DFT results

| compound | space group | case | functional | remark | result |
|---|---|---|---|---|---|
| amorphous In-Ga-Zn-O (In:Ga:Zn = 2:1:3) | - | In atom (bonded to 6 O; 3.95 Å from the defect) at an O vacancy (charge 0; the missing O was bonded to 2 In, 1 Ga and 1 Zn; nearest metals Ga at 1.7 Å, In at 2.1 Å, In at 2.4 Å, Zn at 2.7 Å and Zn at 2.9 Å) | LAK on r2SCAN geometries | such values missed their lab check, which had only other elements; a learned potential made the glass; it may ionize in a larger cell | ¹¹⁵In quadrupolar coupling constant C_Q 210 MHz |
| amorphous SiO2 with 4.1 OH per nm² | - | reaction O-H* + HfCp(NMe2)3 → O-Hf(C5H5)(NMe2)2* + HNMe2 (HfCp(NMe2)3 = (cyclopentadienyl)tris(dimethylamido)hafnium) at a full inhibitor layer of trimethoxy(propyl)silane (bound by Si(nPr)(OMe)3 + H* → SiC5H13O2* + CH4O; 2.8 per nm²), 1.45 nm² cell | rev-vdW-DF2//r2SCAN+rVV10 | not checked against measurements; a spectator ligand has slipped on or left its metal; one patch of a glass that a learned potential made; the slab has a lower form | ΔE_rxn (separated reactants → adsorbed products) 2.67 eV |
| one In atom on free-standing monolayer 1H-MoS2 with one Mo vacancy | - | - | rev-vdW-DF2 on r2SCAN+rVV10 geometries | not checked against measurements; leaving the opening costs more | penetration barrier through the sheet from the most stable site 1.18 eV |
| MoF6* + SiCl3* → MoF5* + SiCl3F* on Mo3Si(110) (Si termination) | - | - | rev-vdW-DF2 | this method puts whole depositions too far uphill | reaction energy at infinite separation of the adsorbed species -0.42 eV |
| gaseous GeCl2(NH3) | - | name: amminedichlorogermanium | ωB97X-D3(BJ) | - | Ge(center)–Cl(ligand) distance 2.236 angstrom; Ge–N distance 2.175 angstrom; θ(Cl–Ge–Cl) 99 degrees; angle between the Ge–Cl and Ge–N bonds 86 degrees |
| the gas-phase protolysis Ir(EtCp)(chd) + N2H4 → Ir(NH2NH)(chd) + EtCpH | - | EtCpH: 1-ethylcyclopentadiene, chd: 1,3-cyclohexadiene | transition-state theory with Eckart tunneling on ωB97M-V//ωB97X-D3(BJ) | this method missed its lab check on rates | log10 P_rxn (per collision, T = 100 °C, high-pressure limit) -28.4; log10 P_rxn (per collision, T = 200 °C, high-pressure limit) -23.5; log10 P_rxn (per collision, T = 300 °C, high-pressure limit) -20.3; log10 P_rxn (per collision, T = 400 °C, high-pressure limit) -18.0 |
| zb-AlN:Mg,Si with Mg on 25% and Si on 25% of cation sites | - | unstressed, disorder represented by a single Al24Mg12Si12N48 quasirandom cell | r2SCAN+rVV10 | - | cell volume normalized per cation site 21.08 Å³ |
| gaseous CF2Cl | - | name: chlorodifluoromethyl radical | ωB97X-D3(BJ) | - | ω_1 (harmonic, 6 modes in ascending order) 370 cm-1; ω_2 (harmonic, 6 modes in ascending order) 431 cm-1; ω_3 (harmonic, 6 modes in ascending order) 599 cm-1; ω_4 (harmonic, 6 modes in ascending order) 778 cm-1; ω_5 (harmonic, 6 modes in ascending order) 1188 cm-1; ω_6 (harmonic, 6 modes in ascending order) 1247 cm-1 |
| cubic C | No. 227 | migration of the F interstitial, path: the lowest for long-range travel, charge +1 | DFT (r2SCAN) | a change of spin could lower the barrier | migration energy ΔE_m 3.27 eV |
| t-ZrO2 (112) slab in vacuum (P42/nmc, 5 cation layers) | - | indices defined for lattice constants 3.6, 3.6, 5.2 Å, nothing adsorbed, not allowed to lower its symmetry | r2SCAN+rVV10 | not checked against measurements; keeps its phase only while its symmetry is held; the k-mesh can miss a band edge | ionisation energy (mean of both faces) 5.61 eV; depth of the conduction band minimum below the vacuum level, averaged over both faces 1.80 eV; calculated band-gap energy (counting any surface states) 3.8 eV |
| cubic Dy2O3 | No. 206 | As_i center | hybrid DFT (HSE06) | - | nearest-neighbor As-O distance (charge state +5) 1.85 angstrom; nearest-neighbor As-O distance (charge state +3) 1.77 angstrom; nearest-neighbor As-O distance (charge state +1) 2.07 angstrom; nearest-neighbor As-O distance (charge state -1) 1.94 angstrom; nearest-neighbor As-Dy distance (charge state -3) 2.53 angstrom |
| fluorinated wurtzite ZnO(10-10), with 11.9 F per nm² | - | band of the antisymmetric Zn-F stretch of F bonded to two Zn (mixed with the antisymmetric Zn-O stretch of O bonded to four Zn; the lower in wavenumber of 2 such; 4 modes per cell), 1.3 nm² supercell | DFT-PBEsol | not checked against measurements; less sure, as it couples to atoms that were held | IR intensity per cell with the field normal to the surface 21 km/mol |
| clean TiN(100) surface | - | reaction MoOF4 → MoOF3* + F* at a full inhibitor layer of acetic acid (bound by AcOH → C2H3O2* + ½ H2; 5.6 per nm²), less one molecule per cell,, at a gas pressure of 10 Pa, in a 1.78 nm² simulation cell | transition-state theory on r2SCAN+rVV10 | not checked against measurements; the product can fall back, so it assumes a further step that takes 1 s; with estimated vibrations | log10 of the net turnover frequency in s⁻¹ at 250 °C, neglecting competing reactions -4.3; log10 of the net turnover frequency in s⁻¹ at 400 °C, neglecting competing reactions -3.3; log10 of the net turnover frequency in s⁻¹ at 550 °C, neglecting competing reactions -2.6 |
| gas-phase reaction SbH2 → SbH + H | - | - | a collision-limit estimate on PBE0-D3(BJ) | not checked against measurements | log10 k_∞ (s⁻¹), upper bound, 200 °C -12.6; log10 k_∞ (s⁻¹), upper bound, 300 °C -7.7; log10 k_∞ (s⁻¹), upper bound, 400 °C -4.2 |
| gaseous MnH(CO)2 | - | name: dicarbonylhydridomanganese | ωB97M-V//ωB97X-D3(BJ) | a ground state's spin is unsure | Mn 3d weight in the hole orbital created by vertical ionization 39 %; C 2p weight in the hole orbital created by vertical ionization 31 %; O 2p weight in the hole orbital created by vertical ionization 18 %; Mn 4s weight in the hole orbital created by vertical ionization 5 %; rms radius of the orbital vacated by ionization without geometry relaxation 1.9 angstrom |
| one Mg atom on free-standing graphene with a trivacancy | - | where it lands | r2SCAN+rVV10 | - | Bader charge of Mg 1.66 e; Mg magnetic moment (Hirshfeld) 0.00 μ_B; net spin moment 0 μ_B; r_min(Mg–C) 2.03 angstrom |